First-principles data

Calculations on O on C's site next to O on C's site in 4H-SiC [P63mc] (4H polytype, charge +1, spin 1/2, on the hexagonal site of C and the hexagonal site of C, about C1 symmetry, nucleus: Si with 3 C at 1.86 to 1.93 Å and 1 Si at 2.36 Å, 3.25 Å from the atom with the most spin) with DD-PBE0 on HSE06 geometries (remark: this charge is never the stable one; the isotropic part lacks core polarization) yield a ²⁹Si isotropic hyperfine coupling constant of 27.9 MHz and an axial component b of the ²⁹Si hyperfine tensor (A∥ = a + 2b) of 2.59 MHz.
Calculations on a V_{N} center in N₂OSi₂ [Cmc2₁, No. 36] (charge 0, spin 1/2, about C1 symmetry, nucleus: Si with 1 O at 1.62 Å and 3 N at 1.72 to 1.73 Å, 3.04 Å from the atom with the most spin) with PBEsol on HSE06 geometries (remark: a lower, rearranged state exists; the state is in doubt; the isotropic part lacks core polarization) yield a ²⁹Si isotropic hyperfine coupling constant of -28.8 MHz and an axial component b of the ²⁹Si hyperfine tensor (A∥ = a + 2b) of -1.78 MHz.
With HSE06, we obtain for an Au_{Si} center in Si-I (charge 0, spin 1/2, about C1 symmetry, nucleus: Si with 3 Si at 2.33 to 2.36 Å and 1 Au at 2.44 Å, with the most spin) (remark: not the lowest state that a search found; the ground state is unsure; the isotropic part lacks core polarization) a ²⁹Si isotropic hyperfine coupling constant of -99.5 MHz and an axial component b of the ²⁹Si hyperfine tensor (A∥ = a + 2b) of -26.9 MHz.
With PBEsol on HSE06 geometries, we obtain for an Au_{Si} center in beta-N₄Si₃ [P6₃/m, No. 176] (charge 0, spin 1/2, about C1 symmetry, nucleus: Si with 4 N at 1.69 to 1.74 Å, 1.69 Å from the atom with the most spin, the lower in isotropic coupling's size of 2 such) (remark: the ground state is unsure; the isotropic part lacks core polarization) a ²⁹Si isotropic hyperfine coupling constant of 5.35 MHz and an axial component b of the ²⁹Si hyperfine tensor (A∥ = a + 2b) of -1.33 MHz.